DFT results

compound & symmetry & method & average of the 4 shortest interatomic distances from the Zr site [Å] \\
\hline
Cu2ZnZrSe3Te & Cm, #8 & GGA-PBEsol & 2.688 \\